Computed values

α-Al2O3, interstitial Cl
functional: DD-RSH-CAM
remark: the guest may have taken a host atom's site; this charge state isn't settled
distance from the Cl atom to its nearest neighbour, Al (charge +1): 2.14 Å
distance from the Cl atom to its nearest neighbour, Al (charge -1): 2.18 Å

AlSb (F-43m), interstitial Cl
functional: r2SCAN+rVV10
distance from the Cl atom to its nearest neighbour, Al (charge +1): 2.19 Å